Simulation summary

Zn2BeO3 (#36) by HSE06 with spin-orbit coupling where it matters, at 300 K -> density of states effective mass of holes calculated with the HSE06 hybrid functional 2.34 mₑ, HSE06 electron DOS mass 0.34 mₑ
Ba2VN3 (#64) by HSE06 with spin-orbit coupling where it matters, at 300 K -> density of states effective mass of holes calculated with the HSE06 hybrid functional 1.56 mₑ, HSE06 electron DOS mass 0.95 mₑ
CuCdAlS3 (#8) by HSE06 with spin-orbit coupling where it matters, at 300 K -> density of states effective mass of holes calculated with the HSE06 hybrid functional 2.94 mₑ
AgAsO2 (#61), carriers: holes by HSE06 with spin-orbit coupling where it matters, at 300 K -> density of states effective mass of holes calculated with the HSE06 hybrid functional 9.53 mₑ